Simulation summary

TM run on TlHgAsS3 (space group Cmce), Ga substituting for Hg, 1 in 4 finished: substitution energy = -0.44 eV
DFT-PBEsol run on L12 VCo₃, Ge-for-Co substitution, 1 out of 24 finished: substitution energy = -0.43 eV
DFT-HSE06 run on indium gallium arsenide (In₃Ga₅As₈) (space group Fmm2, orthorhombic), Sn-for-As substitution (next to 4 Ga), 1 out of 16 (remark: doubtful: it includes the strain energy of another functional's geometry) finished: substitution energy = 1.83 eV
DFT-r2SCAN run on tantalum heminitride (space group P3̄1m, trigonal), F-for-N substitution (site 1 of 2), 1 out of 9 finished: substitution energy = 3.04 eV
r²SCAN+SOC run on Pd-In-Bi compound Pd₈In₂Bi (space group Cmmm, orthorhombic), Zn-for-In substitution, 1 out of 6 (remark: doubtful: it includes the strain energy of another functional's geometry) finished: substitution energy = 0.77 eV
DFT-PBEsol run on magnesium cadmium zinc sulfide (Mg₂CdZnS₄) (space group I4̄2m, tetragonal), Hg-for-Cd substitution, 1 out of 5 finished: substitution energy = 0.89 eV
DFT-HSE06 run on magnesium indium selenide (space group I4̄, tetragonal), Hg-for-In substitution (site 1 of 2), 1 out of 10 (remark: doubtful: it includes the strain energy of another functional's geometry) finished: substitution energy = 2.52 eV
r²SCAN+D4 run on cadmium mercury sulfide (CdHg₂S₃) (space group C2, monoclinic), Ga-for-Hg substitution, 1 out of 8 (remark: doubtful: it includes the strain energy of another functional's geometry) finished: substitution energy = 0.14 eV
DFT-r2SCAN run on Mg-La-Pt-Al compound MgLaPt₄Al₂ (space group R3̄m, rhombohedral), Ga-for-Al substitution, 1 out of 8 finished: substitution energy = 0.68 eV
PET-OMat-S (machine-learned potential) run on D019 WIr₃, Ru-for-W substitution, 1 out of 6 finished: substitution energy = 1.79 eV
DFT-PBEsol run on thallium rhenium chloride (Tl₂ReCl₆) (space group Fm3̄m, cubic), Pb-for-Tl substitution, 1 out of 8 (remark: not the ground state; doubtful: the cell's symmetry or starting geometry may have kept it from a lower structure) finished: substitution energy = 0.61 eV
DFT (LDA) run on monocalcium silicate-walstromite, S-for-O substitution (site 1 of 9), 1 out of 36 (remark: doubtful: it includes the strain energy of another functional's geometry) finished: substitution energy = 4.35 eV
DFT-PBEsol run on Pb₇Se₂Te₅ (space group P1̄, triclinic), Sb-for-Pb substitution (site 1 of 4), 1 out of 14 finished: substitution energy = 1.16 eV
DFT-r2SCAN run on D0c Pt₃Al, Ta-for-Al substitution, 1 out of 8 finished: substitution energy = -0.40 eV
DFT-r2SCAN run on ZnGaAsS (space group R3m, rhombohedral), In-for-Ga substitution, 1 out of 13 finished: substitution energy = 0.46 eV
HSE06+D3(BJ) run on TaSn₂S₄Se₂ (space group P3̄m1, trigonal), Pb-for-Sn substitution, 1 out of 8 (remark: doubtful: it includes the strain energy of another functional's geometry) finished: substitution energy = 1.59 eV
r²SCAN-L run on Al3P2Sb (space group I-4m2), Si substituting for Al (next to 2 P and 2 Sb), 1 in 15 (remark: doubtful: it includes the strain energy of another functional's geometry) finished: substitution energy = 1.99 eV
DFT-r2SCAN run on Sc₄GeTe₃ (space group Cmmm, orthorhombic), Sb-for-Ge substitution, 1 out of 4 finished: substitution energy = -0.02 eV
DFT-r2SCAN run on Hf3Pd4Ge2Si2 (space group C2/m), Zr substituting for Hf (13-fold site), 1 in 9 finished: substitution energy = -0.29 eV
r²SCAN+rVV10 run on palladium nickel germanide (PdNiGe) (space group P4/nmm, tetragonal), As-for-Pd substitution, 1 out of 8 finished: substitution energy = 2.51 eV
MACE-MPA-0+D3(BJ) (machine-learned potential) run on barium lanthanum ruthenium oxide (Ba₂LaRuO₆) (space group P1̄, triclinic), Y-for-Ba substitution, 1 out of 6 (remark: not the ground state) finished: substitution energy = -0.91 eV
TM run on lead cadmium selenide (PbCdSe₂) (space group C2/m, monoclinic), Li-for-Pb substitution (site 1 of 2), 1 out of 12 (remark: doubtful: it includes the strain energy of another functional's geometry) finished: substitution energy = -0.63 eV
DFT (LDA) run on Ca-In compound Ca₅In (space group P4/mmm, tetragonal), Mg-for-In substitution, 1 out of 4 finished: substitution energy = 0.88 eV
AM05 run on CrB-type ScSi (space group Cmcm), Hf substituting for Sc, 1 in 14 (remark: doubtful: it includes the strain energy of another functional's geometry) finished: substitution energy = 0.06 eV